Computed values

crystal & symmetry & system & theory & result \\
\hline
Fe2CuPt & P4/mmm & - & r2SCAN+rVV10 & magnetic moment 1.61 μB per atom \\
Heusler ScPd2Sn & - & +1% uniaxial strain along [001] & DFT-HSE06 & average DOS within approximately ±0.2 eV of the Fermi level 0.360 states/eV per atom; mean carrier speed at the Fermi energy 6.595 10⁵ m/s \\